## LuK3Br6 (No. 146)
DFT-r2SCAN results
me*: 0.39 mₑ